Calculated properties

Formula	Symmetry	Case	Theory	Remark	Result
Cd3MgSe4	P-43m, no. 215	point defect As_Se, 1 in every 16 substituted	DFT-LDA	doubtful: it includes the strain energy of another functional's geometry	substitutional energy 2.3 eV
AlCoLa2O6	R-3, no. 148	(11-20) face, film 5.4 angstroms in thickness	BLYP	-	net spin moment 0.2 μB/atom
Sn3HfS8	R-3m, no. 166	-	PET-MAD-S 1.6 (machine-learned potential)	-	formation energy -0.8 eV atom⁻¹
Al3Ga3PSb5	Pmm2, no. 25	point defect Al_Ga^0 (site 2 of 3), 24-atom simulation cell, with respect to the elemental phases	hybrid DFT (HSE06)	doubtful: it includes the strain energy of another functional's geometry	energy of formation -0.3 eV
Hg2Cd3S3Se2	C2, no. 5	(100) face, film 9.4 angstroms in thickness	HSEsol	-	computed E_g^dir 2.167 eV
NiRb2Sb2	-	(100)-oriented slab, approximately 7 Å thick, indexed in the unit cell of the ordered structure	DFT (r2SCAN)	-	electron affinity χ 1.8 eV
NbZr2Se6	C2/m, no. 12	-	BEEF-vdW	-	density of states within about 0.2 eV of the Fermi energy 0.393 states/eV per atom
ZnSc6Sb2	P-62m, no. 189	-	DFT (PBEsol)	-	density of states within about 0.4 eV of the Fermi energy 1.309 states/eV per atom
wolframite InTaO4	P2/c	(001) surface, 7.8 Å film	DFT (PBEsol)	-	surface energy σ 1.5 J m⁻²
LaPd2GeSb	P4/nmm	(110) surface, 8.9 Å film	DFT (PBEsol)	-	density of states within about 0.2 eV of the Fermi energy 0.596 states/eV per atom
InNiRbCl6	P312, no. 149	(11-20) face, film 6.3 angstroms in thickness	SOGGA	-	largest atomic spin magnetic moment 1.457 μB
Ba2Zn4SiGe3O14	Pm	-	DFT (PBEsol)	-	computed band-gap energy 2.9 eV